We ran HSE06 ΔSCF on r2SCAN+rVV10 geometries on a surface Al atom (bonded to 4 O, and to Cl of the adsorbate; 1.0 Å below the adsorbate-free surface's top heavy atom) beside reacted SiCl4 (split into Cl2Si (on O) and 2 × Cl (on Al)) on clean amorphous Al2O3 surface (surface coverage 0.90 nm⁻²) (remark: its lab check passed, but had no case like this; one small patch, and a learned potential made the glass; its calibration, in a metal, may not carry over; other products may be lower) and found that its binding energy Eb of the aluminum 2p3/2 level with respect to the vacuum level of the surface without adsorbates (calibrated to one measured line) is 80.71 eV. When a surface Al atom (bonded to 6 Ni and 2 Al, and to F of the adsorbate; 0.1 Å above the adsorbate-free surface's top heavy atom) beside reacted CF2 (split into CF (on Al and Ni) and F (on Al)) on bare NiAl (110) substrate (surface coverage 1.08 nm⁻²) is calculated with r2SCAN ΔSCF on r2SCAN+rVV10 geometries (remark: its lab check passed, but had no case like this; its calibration, in a metal, may not carry over; other products may be lower), the Al 2p3/2 BE (vs. EF, one-point calibration to experiment) is 72.92 eV. We ran RPBE ΔSCF on r2SCAN+rVV10 geometries on a surface Al atom (bonded to 6 Ru and 2 Al, and to O of the adsorbate; 0.1 Å above the adsorbate-free surface's top heavy atom) beside intact adsorbed AlMe2(OiPr) on bare RuAl (110) substrate (surface coverage 1.00 nm⁻²) (remark: its lab check passed, but had no case like this; its calibration, in a metal, may not carry over; at best metastable, as a reacted form is lower) and found that its Al 2p3/2 BE (vs. EF, one-point calibration to experiment) is 72.38 eV. When a surface Al atom (bonded to 3 N, and to Cl of the adsorbate; 1.7 Å below the adsorbate-free surface's top heavy atom) beside reacted AlCl3 (split into AlCl2 (on Al and F) and Cl (on Al)) on F-covered AlN(0001) (3 F per 4 topmost Al) (surface coverage 1.00 nm⁻²) is calculated with HSE06 ΔSCF on r2SCAN+rVV10 geometries (remark: its lab check passed, but had no case like this; the slab has an unscreened polarization field; the slab's own field lowers the top's lines by roughly 0.55 eV against the substrate's; its calibration, in a metal, may not carry over; other products may be lower), the binding energy Eb of the aluminum 2p3/2 level with respect to the vacuum level of the surface without adsorbates (calibrated to one measured line) is 79.91 eV.